We ran r²SCAN on Ti<sub>8</sub>Cd<sub>2</sub>CuAg [Pmm2] and found that its DOS within ~0.4 eV of E<sub>F</sub> is 0.880 states/eV per atom.
We ran LDA on Ca<sub>4</sub>In<sub>2</sub>O [I4<sub>1</sub>/amd] and found that its DOS within ~0.4 eV of E<sub>F</sub> is 0.356 states/eV per atom.